DFT results

bare Al(111), ordered monolayer of the alcohol C18H38O (R-OH → RO* + ½ H2, R = octadecyl), 3.63 molecules per nm², 1 per cell; rev-vdW-DF2 (remark: this kind of calculation missed its lab check; such tilts were far too large); tilt angle of the tails relative to the surface normal 49 degrees
first transition state in the aqueous cleavage of the Si-H bond of SiH(OH)2-H by HF2⁻, 3 further explicit waters, etchant at 1 mol/L, associative path; at this point: Si-F forms; ωB97M-V/SMD//B3LYP-D4; Si-H Wiberg bond order (bond to the leaving group) 0.87; intrinsic atomic orbital partial charge on the central silicon atom 1.37 e; net atomic charge of the leaving H from IAO population analysis -0.21 e; Wiberg bond index of the forming Si–F bond 0.19
CH₃O on Mo(321) with 1.2 preadsorbed C₆H₆ per nm², 1.67 nm² cell; r²SCAN+rVV10//rev-vdW-DF2 (remark: the same calculation in rev-vdW-DF2 missed its lab check on clean surfaces; the clean surface's cell may differ in width); adsorption energy relative to that on the clean surface (positive = destabilized) 0.01 eV
MoSi₂ [I4/mmm], decohesion at a (001) layer of selenium atoms substituting for silicon, C11b structure, 2.44 Se per nm² or 1 per 4 primitive cells of the plane, neutral cell, cut between atomic planes 1.33 Å apart, with Si outermost on both sides; r²SCAN+rVV10 on r²SCAN geometries (remark: not checked against measurements); rigid ΔW_sep per Se atom (doped minus pure crystal) -2.75 eV; peak cohesive stress in unrelaxed cleavage, approximated by the stress at r2SCAN's peak-stress opening 30.7 GPa; relative shift of the maximum traction from the pure-crystal value, estimated at the opening of maximum traction in r2SCAN -15.5 %
carbon on oxygen's site with extra hydrogen near the interface of amorphous SiO₂ on amorphous InGaZnO₄, model 2, 3.4 Å into the amorphous InGaZnO4 from interface 2; TASK (remark: one site in one model; shallow levels aren't counted; the passivant doesn't stay bonded at the defect; includes a wider rearrangement of the stack); thermodynamically stable charge state with E_F at the valence band maximum of amorphous InGaZnO₄ 7 e; thermodynamically stable charge state for E_F at the a-InGaZnO₄ CBM -1 e
amorphous InGaZnO₄ surface with 6.9 OH groups per nm², band of the Al-O stretch of O bonded to Al, Ga and In (mixed with the In-O stretch of O bonded to Al, Ga and In; the lower in wavenumber of 2 such; one mode per cell) at the reacting site after the step O-H* + O-AlMe2* → (O)2AlMe* + CH4 (earlier: AlMe3 monomer binds at O-H and loses Me as CH4), 1.2 nm² cell; rev-vdW-DF2 (remark: such values missed their lab check in r2SCAN+rVV10; one small patch, and a learned potential made the glass; the product may have lower forms); harmonic vibrational frequency 553 1/cm
rutile GeO₂, Fe_Ge defect, charge +1, spin 3/2, about D2h symmetry, nucleus: Fe with 6 O at 1.84 to 1.88 Å, part of the defect and with the most spin; r²SCAN on HSE06 geometries; Voronoi spin population of the atom 2.513 electrons
step SiH₃Cl* → SiH₃* + Cl* on Cp-precovered CoSi(100) (Co/Si termination, 1.9 Cp nm⁻²), 1.56 nm² cell; harmonic transition-state theory on r²SCAN+rVV10//rev-vdW-DF2 (remark: the same calculation in rev-vdW-DF2 missed its lab check on clean surfaces' barriers; it may split as it lands; the barrier may be too high, as the path starts above the reactants' lowest state; the slab's lower magnetic state isn't used); log10(k_1/s⁻¹), forward step, T = 200 °C 6.4; log10(k_1/s⁻¹), forward step, T = 300 °C 7.5; log10(k_1/s⁻¹), forward step, T = 400 °C 8.3
amorphous Ru₅₀Zr₅₀ with one Zr atom replaced by Y, mean over sites; DFT-r2SCAN (remark: a learned potential made the glass); net atomic charge of Y from Bader analysis 1.50 e; Bader volume of Y 14.4 Å3; μ(Y) 0 Bohr magnetons; distance from Y to its nearest neighbor 2.64 angstrom
GaN, Fᵢ–Ca_Ga, charge -2, Cs symmetry, local vibrational mode: the 7th highest of 8 found about its light atoms, in a phonon gap; DFT-r2SCAN (remark: further local modes may be missing); kinetic energy distribution (KED) fraction for the F atom in the defect 0.71; KE(N)/KE(mode) for N at 2.33 Å from defect F (higher ratio of 2 such atoms) 0.04; KE(N)/KE(mode) for N at 2.33 Å from defect F (lower ratio of 2 such atoms) 0.04; normalised kinetic energy distribution (KED) weight of the N atom contributing more to the mode out of 2 nearby 0.02; mode kinetic energy fraction on the smaller contributor of 2 nearby N atoms 0.02; vibration angle of the defect's F atom with respect to the c-axis 90 degrees
AsGa, Ta_Ga defect, charge +2, atom: Ga with 4 As at 2.44 to 2.53 Å, 4.1 Å from the defect; DFT-r2SCAN; ground-state Bader charge of Ga 0.67 e; change in Ga Bader charge relative to the perfect crystal 0.00 e
indium- and vanadium-doped TiO₂ anatase (1 In and 1 V in place of titanium in 16 formula units), lowest arrangement found, stress-free, space group P1, the ideal anatase cell's axes a ≤ b; DFT (LDA) (remark: not checked against measurements; includes local shifts around the defects); mean polar off-centring of titanium along the a axis 0.005 angstrom; mean polar off-centring of titanium along the b axis 0.006 angstrom; polar displacement parallel to c averaged over titanium sites 0.019 angstrom